Simulation summary

Formula & Symmetry & System & Theory & Remark & Result \\
\hline
Na2TlInBr4 & P2/m & - & DFT (LDA) & - & m$_{h}$* (harmonic average over directions) 0.653 mₑ \\
LiRh$_{2}$Zr & P4/mmm & +2.4% shear strain between [110] and [001] & DFT-HSE06 & - & near-Fermi-level density of states (DOS, window half-width ≈ 0.2 eV) 0.352 states/eV per atom; average electron speed at the Fermi level 6.491 10⁵ m/s; elastic strain energy 1.685 meV atom⁻¹; τ$_{shear}$ 1.553 GPa \\
CuBiO$_{2}$ & P6$_{3}$/mmc & - & DFT-r2SCAN & - & atomic volume 17.3 Å3/atom \\
Al$_{4}$Se$_{3}$STe$_{2}$ & C2 & - & PET-MAD-S 1.6 (machine-learned potential) & doubtful: this method may have relaxed the cell to another structure than the given one & atomic volume 23.5 Å3/atom \\
Sc2TiB6 & P6/mmm & - & OFR2 & - & near-Fermi-level density of states (DOS, window half-width ≈ 0.2 eV) 0.270 states/eV per atom \\
TiHfC$_{2}$ & Pmmn & - & PET-OMAD-S (machine-learned potential) & - & atomic volume 11.1 Å3/atom \\
ZnTa$_{4}$C$_{2}$P & P$\bar{6}$m2 & - & DFT-r2SCAN & - & electron-phonon resistivity at 300 K 33.0 μΩ·cm \\
Co$_{2}$Zr$_{2}$Ca & I4/mmm & - & r²SCAN-L & - & atomic volume 19.9 Å3/atom \\
InRuZr$_{2}$ & P4/mmm & at 4 GPa & DFT-r2SCAN & - & dilatation ΔV/V -3.116 % \\
silver phosphate & P$\bar{3}$m1 & - & DFT-PBEsol & - & wavenumber of the lowest-lying optical phonon at the Brillouin zone centre (negative if imaginary) 34.53 cm⁻¹ \\
Cu$_{2}$AgPS$_{4}$ & Pmn2$_{1}$ & - & DFT-HSE06 & - & theoretical bandgap 2.48 eV \\
Hf$_{2}$S$_{3}$Se & Pm & -0.75% biaxial strain in the (100) plane & PET-MAD-S 1.6+D3(BJ) (machine-learned potential) & - & atomic volume 22.8 Å3/atom \\
Ta3Al5 & Fmm2 & - & AM05 & - & near-Fermi-level density of states (DOS, window half-width ≈ 0.2 eV) 0.624 states/eV per atom \\
SnBiTe3 & R-3 & - & r²SCAN+D3(BJ)-ATM & - & E$_{form}$ -0.21 eV atom⁻¹ \\
Tl$_{2}$CsI$_{3}$ & P$\bar{3}$m1 & - & DFT-HSE06 & - & D$_{calc}$ 5.168 g cm⁻³; average nearest-neighbor distance 3.630 angstrom; a-axis lattice constant 5.186 angstrom; lattice constant c 12.72 angstrom; ⟨d⟩ from the Tl site to its 6 NNs 3.588 angstrom \\
ZrTlS$_{2}$Cl & P2$_{1}$/m & - & DFT-PBEsol & - & E$_{form}$ -1.35 eV atom⁻¹ \\
Pd$_{3}$MoTi$_{4}$ & P4/mmm & - & DFT-r2SCAN & - & theoretical bandgap 0.00 eV \\
TiCu3 & Pmmn & - & PET-OMAD-S (machine-learned potential) & - & atomic volume 12.4 Å3/atom \\
B-tantalum pentoxide & C2/c & -1.5% biaxial strain in the (001) plane & PET-OMAD-S (machine-learned potential) & - & elastic strain energy 4.372 meV atom⁻¹; average of the two in-plane principal stresses (tension taken as positive) -3.988 GPa \\
InSc$_{2}$YN$_{4}$ & Pmmm & - & mBJ & - & effective mass of electrons 0.44 mₑ \\
Au$_{4}$SrBa & Immm & - & DFT (LDA) & - & theoretical bandgap 0.00 eV \\
InLiMg$_{2}$S$_{4}$ & I$\bar{4}$2m & - & MACE-MPA-0 (machine-learned potential) & - & B$_{0}$ 47 GPa \\
lutetium pyrogermanate & C2/m & - & DFT-r2SCAN & doubtful & m$_{h}$* (harmonic average over directions) 2.757 mₑ \\
Nb$_{2}$HfN & P4/nmm & - & DFT-r2SCAN & without LO-TO splitting & ω$_{max}$(Γ) 548 cm⁻¹ \\